Crystal  Symmetry  Method  Remark  Enthalpy of mixing ΔH_mix from the R3 end members Ca2BiSbO6 and Sr2BiSbO6 [meV atom⁻¹]
rhombohedral SrCaBiSbO6  No. 146  HSE06  doubtful: it includes the strain energy of another functional's geometry  12.52